Task: estimate the TM result for YTlSSe (11-20) in P63mc, #186 (film thickness 10.1 Å).
Answer: ionization energy 4.25 eV

Task: estimate the HSE06 result for Ba2InO3Br (100) in P4/nmm, #129 (film thickness 4.2 Å).
Answer: ionization energy 6.04 eV

Task: estimate the HSE06 result for the (10-10) surface of PbSnS2 in P-3m1 (4.7 Å film).
Answer: ionization energy 5.06 eV

Task: estimate the LDA result for SrTeF6 (010) in C2/m, #12 (film thickness 9.5 Å).
Answer: ionization energy 6.50 eV

Q: What does r²SCAN+rVV10 give for an atomically thin sheet of titanium(II) chloride in R3m, #160 (3-layer slab)?
A: The ionization energy is 4.39 eV.

Task: estimate the r2SCAN result for the (110) surface of Ti2GeO6 in C2/c (7.7 Å film).
Answer: ionization energy 8.36 eV

Task: estimate the optPBE-vdW result for Rb2KOCl (110) in Cmcm, #63 (film thickness 7.9 Å).
Answer: ionization energy 2.25 eV

Task: estimate the HSE12 result for the (001) surface of BaAg2GeS4 in I222 (8.0 Å film).
Answer: ionization energy 6.19 eV

Q: What does PBEsol give for KHg2AlS4 (001) in I222, #23 (film thickness 12.7 Å)?
A: The ionization energy is 6.05 eV.

Q: What does HSE06 give for the (100) surface of SrSnS2 in P21/m (4.2 Å film)?
A: The ionization energy is 4.84 eV.

Task: estimate the r2SCAN result for Rb2NiBr5 (100) in I4mm, #107 (film thickness 14.9 Å).
Answer: ionization energy 6.46 eV

Task: estimate the GAM result for Zn5S2SeTe2 (010) in Cm, #8 (film thickness 6.0 Å).
Answer: ionization energy 5.58 eV